Calculated properties

r2SCAN meta-GGA run on La in place of Ni at the interface of NiSi(001) on Si(001), 1.12×10¹⁴ per cm² (remark: another sort of site lies lower; the contact is strongly strained; an idealized interface; this method failed its lab check) finished: ΔE_seg (NiSi bulk → interface) = -3.94 eV